Q: What does r2SCAN+rVV10 give for one N2 molecule in a-SiBCN containing 8 at.% H (Si$_{28}$B$_{24}$N$_{54}$C$_8$H$_{10}$ cell) (static, min.-energy site, 1 cell, d(center–nearest atom) = 3 Å in pristine glass, min. contact d(N···H) = 2.62 Å) (remark: the glass is a bond-switching model; for the intact gas, which may also react with the glass)?
A: The Bader charge of the molecule is -0.04 e, the bond length in the molecule is 1.111 Å, the largest displacement of an atom of the glass is 0.02 Å and the strain energy of the glass is 0.01 eV.